{"formula": "Cs2LiSb(010)", "sg": "Cmcm, no. 63", "case": "17.5 Å thick", "xc": "HISS", "calculated band gap [eV]": 0.83}